First-principles data

Within rev-vdW-DF2, the reaction Ni(Me-amd)* → Ni(CH3NC(CH3)NCH2)* + H* on Al-terminated Ni2Al3(10-11) (Me-amd: N,N'-dimethylacetamidinate) (remark: this method missed its lab check; the barrier may be too low, as DFT didn't follow the whole path) is found to have an activation barrier from the adsorbed reactant of 0.66 eV. Within r²SCAN+rVV10//rev-vdW-DF2, the dissociation of adsorbed AlH(CH3)2 into adsorbed Al(CH3)2 and H on Al/Ir-terminated IrAl(110) with 3.9 preadsorbed Al atoms per nm² (lateral cell area: 1.02 nm²) (remark: this method puts whole depositions too far uphill; it may split as it lands) is found to have a reaction energy (each species adsorbed separately) of -1.02 eV. The reaction Si2H5* + H* → SiH2* + SiH4(g) (elimination from an adsorbed fragment; the group's SiH3 leaves with the other site's H) at two bonded surface atoms (Ge-Si2H5 and Ge-H) on hydrogen-passivated germanium (110) surface outside the reaction site (lateral cell area of 1.36 nm²) was studied in HSE06-D3(BJ)//r²SCAN+rVV10 (remark: not checked against measurements), where its reaction energy (to the separated products, at the best site found) equals 1.76 eV. A Zn atom (bonded to 4 O; 2.42 Å from the defect) at interstitial H (charge -1; as H on metal; nearest metals In at 1.8 Å, In at 2.0 Å, Zn at 2.4 Å, Zn at 2.7 Å and In at 3.2 Å) in amorphous In-Ga-Zn oxide (In:Ga:Zn = 2:1:2) was studied in HSE06 on r²SCAN geometries (remark: such values missed their lab check; a learned potential made the glass; usually not the lowest form at this charge), where its quadrupole coupling C_Q of ⁶⁷Zn equals -16.8 MHz.